VGeSn (space group Fdd2), (010) surface, 11.2 Å film | DFT-PBE | work function 4.24 eV
hexagonal SiPb (11-20) (space group P6<sub>3</sub>mc, no. 186), 6.6-Å-thick slab | PBE+D3(BJ) | work function 4.73 eV
Ni2TlS2 (space group I4/mmm), (101) surface, 10.7 Å film | DFT (r2SCAN) | work function 4.93 eV
CoLaSi, (100)-oriented film, about 8 Å thick, orientation given in the ordered crystal's axes, with gallium in place of the outermost silicon | DFT (r2SCAN) | work function 3.12 eV